According to r²SCAN, tetragonal Pb3Hf2TiO9 in P4/mmm, tetragonal has a cell length a of 4.075 Å, a unit cell dimension c of 12.13 Å, a volumetric mass density of 9.650 g/cc and a nearest-neighbor distance averaged over all atoms of 2.170 Å.
According to GGA-PBE, monoclinic CoPtNi2Si4 in Pm, monoclinic (under biaxial strain of -2% in the (010) plane) has a cell length a of 5.149 Å, a unit cell dimension b of 3.472 Å, a unit cell dimension c of 11.40 Å, a volumetric mass density of 7.881 g/cc, a nearest-neighbor distance averaged over all atoms of 2.297 Å and a minimum first-shell coordination distance d_min of Co of 2.275 Å.